DFT results

Crystal; Space group; Case; Theory; Remark; Result
Au₄PdY; R3m, No. 160; -; MACE-MPA-0 (machine-learned potential); without LO-TO splitting; highest zone-center phonon frequency 228 cm-1
Cu₃Ru₅; P6̄m2, No. 187; on the lattice of Ru5Pt3; PBEsol; -; phonon-limited resistivity at 300 K 16 μΩ cm
Ge₃Ru₆SiZn₂; I4mm, No. 107; -; r²SCAN; -; volume 13 Å³/atom
hcp Au; -; +1% uniaxial strain along [11-20]; r²SCAN+D3(BJ); -; "density of states within about 0.2 eV of the Fermi level 0.277 states/eV per atom; mean Fermi velocity 13.97 10⁵ m/s"